[r2SCAN] Sc5Ir2Au2 (Cmce): nearest neighbours (Ir–Ir) = 2.62 Å, nearest neighbours (Sc–Ir) = 2.69 Å, nearest neighbours (Sc–Au) = 2.82 Å
[r2SCAN] La2Pd3GaSi4 (P-4m2, tetragonal): reflectance (450 nm) = 48 %, reflectance (550 nm) = 51 %, reflectance (633 nm) = 47 %, reflectance (650 nm) = 48 %
[r²SCAN+rVV10] Li4ZnBr6 (Cc): formation energy = -1.50 eV/atom
[r²SCAN+U] KTlPuBr6 (P-31c, trigonal): magnetisation = 0.13 T
[r²SCAN + spin-orbit coupling] barite-type CaSO4 (Pnma): valence spin splitting = 0.00 meV, valence spin splitting coefficient α = 0.00 eV Å, conduction spin splitting = 0.00 meV, conduction spin splitting coefficient α = 0.00 eV Å
[r2SCAN] Ag3(AsO4)2 (P21/c): energy above hull = 40 meV/atom, cohesive energy = 3.62 eV/atom, density = 5.67 g/cm³
[r²SCAN+rVV10] CsRbNaI3 (P21/m, monoclinic): quadrupole coupling size (Rb) = 4.50 MHz, highest NQR line (Rb) = 2.25 MHz, field gradient Vzz (Na) = -0.24 ×10²¹ V/m², field gradient's asymmetry (Na) = 0.87, quadrupole coupling size (Na) = 0.594 MHz, highest NQR line (Na) = 0.332 MHz
[r2SCAN] perovskite-type CeRh3B: density = 10.2 g/cm³